r²SCAN run on Ru0.25Mn0.75Si (P213), random mixed crystal finished: V/N = 12.3 Å³/atom
r²SCAN run on tetragonal AlCu3Se4 (I-42m), (101) surface, terminated by a half layer of Cu, with Se, Cu, Se and Al beneath finished: electron work function = 5.78 eV
PBE0 run on CaF2 (Fm-3m), Y on Ca's site next to a vacancy of Ca (remark: the host may rearrange around Y_Ca–v_Ca(+1); the host may rearrange around v_Ca(0)) finished: binding energy of the complex for Y_Ca^{•} + V_Ca^{×} ⇌ (Y_Ca-V_Ca)^{•} (positive = bound) = 0.37 eV
r2SCAN with HSE06 band edges run on monoclinic BiLaO4 (C2/c), magnesium at the lanthanum position (Mg_La), in equilibrium with the phases into which the crystal would decompose (remark: further charges may be stable) finished: defect formation energy E^f for a mid-gap Fermi level = 2.32 eV
r²SCAN run on KCaBe2(BO3)2F (P-31c), (11-20) surface, ending in O over O and O finished: specific surface energy = 1.09 J m⁻²
r2SCAN+rVV10 run on stannite SnCdAg2S4 finished: heat of formation = -0.43 eV atom⁻¹; vs lab value: SnCdAg2S4 (phase not stated): formation enthalpy -383.3 kJ/mol, or -0.4966 eV/atom (298 K)
r2SCAN+U run on W2O2(PO4)(P2O7) (P-1), (01-1) surface, ending in O over O (out of 3 O), WOP, O, 2 O (out of 3 O) and O finished: Δz of surface O (positive away from the slab center) = -0.02 Å
r²SCAN run on rhombohedral TiMg2Y3S8 (R-3m), (10-11) surface, terminated by a half layer of Y, with Mg beneath finished: Δz of surface Y (positive away from the slab center) = -0.41 Å